Computed values

crystal  space group  functional  remark  energy of mixing from TiVNi2Si4 and TiVNi2Ge4 in the I4/mmm structure [meV/atom]
TiVNi2SiGe3  C2/m  DFT (PBEsol)  doubtful: the cell and its end members may not have kept one structure  10.44